Calculated properties

Calculations on Sn substituting for Al in Ca5Ag2Al (Fmmm) (1 in 4) with r²SCAN yield a substitution energy of -1.45 eV.
Calculations on the (110) SnPt$_2$LaP surface (P4/nmm) (8.9-Å-thick slab) with HISS (remark: doubtful: it includes the strain energy of another functional's geometry) yield a surface energy of 1.03 J/m².
With HSE06, we obtain for the (11$\bar{2}$0) CuNi$_3$ surface (R$\bar{3}$m) (3.7-Å-thick slab) a density of states within about 0.2 eV of the Fermi level of 0.218 states/eV per atom, a spin polarisation near the Fermi level of -16.93 % and a largest spin moment on one atom of 1.213 μB.
With LDA, we obtain for the (010) Al$_2$Ti surface (Pmmn) (3.7-Å-thick slab) a calculated band gap of 0.00 eV.
Calculations on SrPtPdO6 (P312) with PBEsol yield a formation energy of -1.02 eV per atom.
Calculations on Ba3SrTa4Ir4 (I4mm) with PET-MAD-S 1.6 (machine-learned potential) yield a volume of 28.1 Å³ per atom.
Calculations on ZrTaW4 (P63mc) with HSE06 yield a bulk modulus of 253 GPa.
With HISS, we obtain for Mg-site Cd in ilmenite-type magnesium metatitanate (1-in-8 replacement) a calculated widest gap near the Fermi level of 5.904 eV and a calculated gap between filled and empty levels of 5.904 eV. Experimentally, undoped MgTiO3 (R-3) has a band gap of 3.7 eV (298 K).